First-principles data

According to DFT (r2SCAN), Hf3Zr2TaN6 (No. 12) has a resistivity times mean free path along worst axis of 10.1 ×10⁻¹⁶ Ω m².
At the DFT (r2SCAN) level, SrMg3In (No. 11) shows an electrons per atom (filled shells, In 5s) of 1.7, a band centre from the Fermi level (filled shells, In 5s) of -5.67 eV, an electrons per atom (filled shells, In 5p) of 3.9 and a band centre from the Fermi level (filled shells, In 5p) of -1.90 eV.
According to DFT (r2SCAN), SrCuUS4 (No. 11) has a nearest neighbours (Cu–S) of 2.24 Å, a nearest neighbours (U–S) of 2.69 Å and a nearest neighbours (Sr–S) of 2.94 Å.
At the r2SCAN+U level, iron(III) tantalate (FeTaO4) (No. 65) shows a mean Bader basin volume (Fe) of 7.6 Å³, a mean Bader basin volume (Ta) of 9.0 Å³ and a mean Bader basin volume (O) of 12.6 Å³.
At the DFT (r2SCAN) level, MgAlB4 (No. 71) shows a states at the Fermi level of 0.12 per eV per atom.
At the DFT (r2SCAN) level, CaHgGe (No. 186) shows a plasma frequency of 1.28 eV, a rms Fermi velocity of 6.14 ×10⁵ m/s, a resistivity times mean free path of 202 ×10⁻¹⁶ Ω m², a lowest plasma frequency of 0.86 eV, a highest plasma frequency of 1.45 eV and a resistivity times mean free path along best axis of 168 ×10⁻¹⁶ Ω m².
According to DFT (r2SCAN), Ca2RhC2 (No. 164) has a resistivity times mean free path along worst axis of 40.3 ×10⁻¹⁶ Ω m².
At the r2SCAN+U level, CsGaUBr6 (No. 163) shows an effective density of valence states at 300 K of 1.5e+20 per cm³, a distance to the next valence band of its spin of 0.00 eV and a distance to the valence top of the other spin of 0.26 eV.
At the DFT (r2SCAN) level, Ag3BiSb2S6 (No. 2) shows an elastic constant (C45) of -2.6 GPa, an elastic constant (C46) of -1.1 GPa and an elastic constant (C56) of -1.5 GPa.
According to DFT (r2SCAN), La8Ga2Bi (No. 12) has a quadrupole coupling size (Bi) of 108 MHz and a highest NQR line (Bi) of 16.9 MHz.
According to DFT (r2SCAN), half-Heusler LiMgP (No. 216) has an electron density of states mass of 0.70 m_e, an effective density of conduction states at 300 K of 1.5e+19 per cm³, a distance to the next conduction band of 1.99 eV, a hole mass of 0.72 m_e, a hole density of states mass of 2.9 m_e and an effective density of valence states at 300 K of 1.2e+20 per cm³.
According to DFT (r2SCAN), La10Sn4O3 (No. 139) has a unscreened plasma energy of free electrons of 3.14 eV, a least unscreened plasma energy over polarisations of 1.87 eV, a plasmonic quality −ε1/ε2 at 633 nm of 0.01, a sunlight absorbed by an opaque piece of 48 %, a daylight through a 10 nm film of 36 % and a mean interband ε2 from 800 to 2500 nm of 22.
At the r2SCAN+rVV10 shifted to the HSE06 gap level, SrMgBiF (No. 129) shows a refractive index at long wavelengths of 2.84, an electronic permittivity of 8.07, a refractive index at 589 nm of 3.37, a birefringence at long wavelengths of 0.158, a birefringence at 589 nm of 0.425 and an onset of direct absorption at 1 per μm of 2.00 eV.
According to DFT (r2SCAN), Ir2InGa (No. 123) has a resistivity times mean free path along worst axis of 14.2 ×10⁻¹⁶ Ω m².
According to r2SCAN+rVV10, Na3LaSc2Se6 (C2/m) has a formation energy of -1.9 eV per atom.
According to DFT (r2SCAN), CaHf2P3 (No. 164) has a colour CIELAB (L*) of 62, a colour CIELAB (a*) of -3, a colour CIELAB (b*) of -10 and a colour CIELAB (C*) of 10.
At the r2SCAN+rVV10 level, C19H14ClCuN3O (No. 2) shows an energy above hull of 256 meV/atom, a cohesive energy of 5.20 eV/atom and a density of 1.63 g/cm³.
At the DFT (r2SCAN) level, Sr2AgAu4Al3 (No. 115) shows a resistivity times mean free path along worst axis of 25.6 ×10⁻¹⁶ Ω m².
According to DFT (r2SCAN), ScRhPtAl (F-43m) has a volume of 15 Å³ per atom.
At the DFT (r2SCAN) level, La3Ir2O (No. 15) shows a formation energy of -1.5 eV per atom.
At the DFT (r2SCAN) level, La2Ir3CuSi4 (No. 115) shows an interband ε2 (0.5 eV) of 69, an interband ε2 (0.75 eV) of 68, an interband ε2 (1 eV) of 36, an interband ε2 (1.25 eV) of 34, an interband ε2 (1.5 eV) of 21 and an interband ε2 (2 eV) of 12.
At the r2SCAN+rVV10 level, La4Se3S (No. 65) shows an elastic constant (C11) of 124 GPa, an elastic constant (C12) of 21.4 GPa, an elastic constant (C13) of 86.1 GPa, an elastic constant (C22) of 190 GPa, an elastic constant (C23) of 21.9 GPa and an elastic constant (C33) of 124 GPa.
At the r2SCAN+rVV10 level, K2Ag2SnTe4 (No. 42) shows a nearest neighbours (Ag–Te) of 2.77 Å, a nearest neighbours (Sn–Te) of 2.78 Å and a nearest neighbours (K–Ag) of 3.54 Å.
According to r2SCAN+rVV10, C31H16BF13N2 (No. 1) has an energy above hull of 312 meV/atom, a cohesive energy of 5.34 eV/atom and a density of 1.73 g/cm³.
According to r2SCAN+rVV10, C17H17O5P (No. 4) has an electron effective mass of 43.00 electron masses.
According to r2SCAN+rVV10, AsSeCl (No. 14) has an electron mass (at 8° from c) of 0.41 m_e, an electron mass (along b) of 0.49 m_e and an electron mass (at 8° from the normal to the bc plane) of 1.8 m_e.
According to hybrid DFT (HSE06), Rb2MnCl2F4 (No. 139) has a calculated band gap of 3.2 eV.
According to DFT (r2SCAN), Ba8InSn2 (Immm) has a magnetic moment of 0.2 μB per atom.
At the DFT (r2SCAN) level, Sr3ZnTc2O9 (P-3m1) shows an electron effective mass of 1.70 electron masses.
At the r2SCAN+rVV10 level, RhTe2S6 (C2/m) shows a mean Bader basin volume (Rh) of 13.9 Å³, a mean Bader basin volume (Te) of 19.7 Å³ and a mean Bader basin volume (S) of 25.1 Å³.
At the r2SCAN+U level, BaCoRuO6 (No. 149) shows a mean Bader basin volume (Ba) of 25.1 Å³, a mean Bader basin volume (Co) of 6.9 Å³, a mean Bader basin volume (Ru) of 9.2 Å³ and a mean Bader basin volume (O) of 13.9 Å³.
At the hybrid DFT (HSE06) level, AcTeF (No. 187) shows a calculated least direct gap of 1.76 eV, a calculated band gap with spin-orbit coupling of 1.43 eV and a calculated least direct gap with spin-orbit coupling of 1.43 eV.